Calculated properties

CH3 adsorbed on Co/Si-terminated CoSi(100) precovered with 1.9 (Cp) per nm², 1.56 nm² cell | r²SCAN+rVV10//rev-vdW-DF2 (remark: the same calculation in rev-vdW-DF2 missed its lab check on clean surfaces; the slab's lower magnetic state isn't used) | Ead (negative = bound): -2.21 eV
OH on fluorinated α-Al2O3(1-102) (8.2 terminal and 8.2 bridging F per nm²), coverage 0.82 per nm², intact | HSE06-D3//r²SCAN+rVV10 (remark: not checked against measurements; the gap nearly closes, so it's sensitive to the cell and method; the surface is metastable, as it has a lower form; a bond of the surface opens) | energy of adsorption, negative when adsorption is favorable: -1.18 eV
MoOF4 adsorbed on Si-precovered Mo(110) with 10.7 Si atoms per nm², 1.12 nm² cell | r²SCAN+rVV10//rev-vdW-DF2 (remark: the same calculation in rev-vdW-DF2 missed its lab check on clean surfaces) | Ead (negative = bound): -1.21 eV
WCl5 adsorbed on bare GaAs(110), coverage 0.74 per nm², intact | RPBE-D3//r²SCAN+rVV10 (remark: the same calculation in r2SCAN+rVV10 missed its lab check) | energy of adsorption, negative when adsorption is favorable: -1.65 eV
C2H4(ads) on Ir(100) | RPBE//rev-vdW-DF2 (remark: the same calculation in rev-vdW-DF2 missed its lab check) | Ead (negative = bound): -0.92 eV | formation energy relative to CH4(g) and H2(g): 1.51 eV
CH3Cl on the θ-CuAl2(101) surface terminated by Al and Cu | optB88-vdW//rev-vdW-DF2 (remark: the same calculation in rev-vdW-DF2 missed its lab check) | Ead (negative = bound): -0.34 eV | formation energy E_f with respect to gaseous CH4, HCl and H2: 0.49 eV
Rh(acac)3 adsorbed on Rh(111) precovered with 3.2 C2H5 per nm², 1.57 nm² cell, acac: acetylacetonate | RPBE//rev-vdW-DF2 (remark: the same calculation in rev-vdW-DF2 missed its lab check on clean surfaces) | Ead (negative = bound): 3.58 eV | change in E_ads with respect to the pristine surface (positive = less strongly bound): 2.03 eV
SiHMe3 adsorbed on Si(111), with one Cl on each top Si atom, coverage 0.87 per nm², intact | HSE06-D3//r²SCAN+rVV10 (remark: not checked against measurements) | energy of adsorption, negative when adsorption is favorable: -0.34 eV
AlH(CH3)2 coadsorbed with a pre-existing acetylacetonate adlayer (2.4 acac per nm²) on an Al/Ni-terminated NiAl(110) slab, 1.64 nm² cell, acac: acetylacetonate | rev-vdW-DF2 (remark: this method missed its lab check on clean surfaces; an adsorbed state may be short-lived) | Ead (negative = bound): -1.60 eV
SiBr3I–TiSi2(131) adsorption system (Strukturbericht C54 substrate, Si/Ti termination, Miller indices in the a < b < c setting) | optB88-vdW//rev-vdW-DF2 (remark: the same calculation in rev-vdW-DF2 missed its lab check; an adsorbate has partly split; some starts fell apart, so it may be short-lived) | Ead (negative = bound): -2.59 eV | E_form using HBr, SiH4, HI and H2 gases as references: -5.58 eV
CH4 adsorbed on Ru(10-15) with a precoverage of 7.4 CH3 nm⁻², 1.35 nm² cell | r²SCAN+rVV10//rev-vdW-DF2 (remark: the same calculation in rev-vdW-DF2 missed its lab check on clean surfaces) | Ead (negative = bound): -0.22 eV | change in E_ads with respect to the pristine surface (positive = less strongly bound): 0.22 eV
Al(C2H5)3 adsorbed on Al/Sc-terminated Al3Sc(111) precovered with 2.5 (MeCp) per nm², 2.03 nm² cell | r²SCAN+rVV10//rev-vdW-DF2 (remark: the same calculation in rev-vdW-DF2 missed its lab check on clean surfaces; the surface itself rearranges; may include a further rebuilding of the surface) | Ead (negative = bound): -0.90 eV
adsorbed RuF3 on Al/Ru-terminated RuAl(110) | RPBE//rev-vdW-DF2 (remark: the same calculation in rev-vdW-DF2 missed its lab check) | Ead (negative = bound): -4.05 eV | formation energy with Ru(s), HF(g) and H2(g) as reference states: -0.28 eV
HI adsorbed on Si-terminated IrSi(011) (axes b < a < c) precovered with 8.9 I per nm², 1.57 nm² cell | r²SCAN+rVV10//rev-vdW-DF2 (remark: the same calculation in rev-vdW-DF2 missed its lab check on clean surfaces) | Ead (negative = bound): -0.35 eV
H2O2 on GaN(0001) with the top Ga atoms 75% OH- and 25% H2O-covered, coverage 0.95 per nm², intact | rev-vdW-DF2//r²SCAN+rVV10 (remark: not checked against measurements; the slab has an unscreened polarization field; the surface is metastable, as it has a lower form; at best metastable, as a reacted form is lower in r2SCAN+rVV10) | energy of adsorption, negative when adsorption is favorable: -0.79 eV
SiHCl3 adsorbed on Si-terminated Mo3Si(110) precovered with 3.7 N(CH3)2 per nm², 1.35 nm² cell | RPBE//rev-vdW-DF2 (remark: the same calculation in rev-vdW-DF2 missed its lab check on clean surfaces; the search may have missed a lower arrangement of the layer) | Ead (negative = bound): 0.26 eV